Computed values

r2SCAN predicts that Sr2Ag4AuGa3 (space group P-4m2) has an ε_1 at 633 nm of -13 and an ε_2 at 633 nm of 12.
r2SCAN predicts that Hf4Rh2In5 (space group #10) has an ε_1 at 633 nm of -1.7 and an ε_2 at 633 nm of 23.
r2SCAN predicts that ScNiCuSi2 (space group I-4m2) has an ε_1 at 633 nm of 1.6 and an ε_2 at 633 nm of 13.
r2SCAN gives CrFe2Ni (space group #139) an ε_1 at 633 nm of 3.3 and an ε_2 at 633 nm of 34.
r2SCAN gives YTi3Bi4 (space group #69) an ε_1 at 633 nm of 2.5 and an ε_2 at 633 nm of 23.
r2SCAN predicts that Yb2IrIn8 (space group #123) has an ε_1 at 633 nm of -12 and an ε_2 at 633 nm of 27.
r2SCAN predicts that BaPd2SnSb (space group #11) has an ε_1 at 633 nm of -7.3 and an ε_2 at 633 nm of 8.7.
r2SCAN gives VRh6Zn5 (space group #65) an ε_1 at 633 nm of -0.19 and an ε_2 at 633 nm of 29.
r2SCAN predicts that LaCuZn (space group #187) has an ε_1 at 633 nm of -12 and an ε_2 at 633 nm of 10.
r2SCAN gives Mg4Au5Sn (space group #123) an ε_1 at 633 nm of -31 and an ε_2 at 633 nm of 18.
r2SCAN predicts that ScPt2Cu (space group #139) has an ε_1 at 633 nm of 2.9 and an ε_2 at 633 nm of 27.
r2SCAN predicts that NbNi9Al2 (space group #123) has an ε_1 at 633 nm of -8.1 and an ε_2 at 633 nm of 29.
r2SCAN predicts that Zr3Pd7 (space group C2/m) has an ε_1 at 633 nm of 11 and an ε_2 at 633 nm of 22.
r2SCAN gives Rb3Ag2F6 (space group #139) an ε_1 at 633 nm of 1.1 and an ε_2 at 633 nm of 0.37.
r2SCAN predicts that PdAu2Zn7 (space group #156) has an ε_1 at 633 nm of -19 and an ε_2 at 633 nm of 8.9.
r2SCAN gives Ag5ZnGa4 (space group #12) an ε_1 at 633 nm of -20 and an ε_2 at 633 nm of 26.
r2SCAN predicts that ScMg2Au (space group #63) has an ε_1 at 633 nm of -11 and an ε_2 at 633 nm of 14.
r2SCAN gives NbPd6Sn (space group #123) an ε_1 at 633 nm of 4.2 and an ε_2 at 633 nm of 35.
r2SCAN predicts that Ru4ZnSi3 (space group #123) has an ε_1 at 633 nm of 6.2 and an ε_2 at 633 nm of 6.1.
r2SCAN gives Sc5RhGa4 (space group #123) an ε_1 at 633 nm of -1.9 and an ε_2 at 633 nm of 24.
r2SCAN gives La6In5Ge (space group #65) an ε_1 at 633 nm of -2.1 and an ε_2 at 633 nm of 25.
r2SCAN predicts that Ba2Au3ZnGa4 (space group P-4m2) has an ε_1 at 633 nm of -9.8 and an ε_2 at 633 nm of 21.
r2SCAN predicts that Pt3AlB (space group #167) has an ε_1 at 633 nm of 10 and an ε_2 at 633 nm of 21.
r2SCAN predicts that BaAu2Zn9 (space group #141) has an ε_1 at 633 nm of -11 and an ε_2 at 633 nm of 29.